[HSE06] Bi2Sn5I10 (R-3m): calculated minimum direct band gap = 0.60 eV
[r2SCAN+rVV10] K2AgPdBr6 (P21/c) (remark: the magnetic order is undecided): largest local moment = 0.38 μ_B, saturation magnetic polarisation Js = 0.03 T, absolute spin polarisation at the Fermi level = 28 %, energetic preference for ferromagnetism over the lowest-lying alternative ordering = 3 meV per magnetic atom